Computed values

Compound & Symmetry & Functional & Compression modulus [GPa] \\
\hline
CsBiMnCl6 & P312 & r²SCAN+U+rVV10 & 17 \\